We ran GAM on CsAs₄N₃O₆ (P6/mmm, No. 191) (under +1.8% shear between [11̄00] and [112̄0]) and found that its theoretical energy band gap is 2.3 eV.
When KAg₃HfTe₄ (P4̄3m, No. 215) is calculated with LDA, the lowest q = 0 optical phonon frequency ν_opt (minus sign if imaginary) is 32.85 cm⁻¹.
We ran PBEsol on Ca₂NbN₃ (C2/c, No. 15) (-3% equibiaxial strain in (010)) and found that its theoretical lowest direct bandgap is 2.260 eV.
When TiNbAu₈ (P4/m, No. 83) is calculated with r2SCAN (remark: doubtful), the atomic volume is 17 Å³ per atom.
We ran PBEsol on La4ZnAg2Ga (R3m) (R3m order with 75% unlike pairs) and found that its electronic density of states near the Fermi level (within about 0.4 eV) is 0.994 states/eV per atom and its energy per atom referenced to the R3̄m-ordered phase with 100% unlike pairs is -6.093 meV/atom.
We ran TASK on Ga₂Al₃As₄Sb (Imm2, No. 44) and found that its hole conductivity effective mass (directional harmonic mean) is 0.251 mₑ.
We ran r2SCAN on cubic Laves phase ScCo₂ and found that its total magnetic moment per atom is 0.7 Bohr magnetons per atom.
When Hf3NiRh2 (P4/mmm) is calculated with PBEsol+SOC, the electronic density of states near the Fermi level (within about 0.2 eV) is 0.918 states/eV per atom.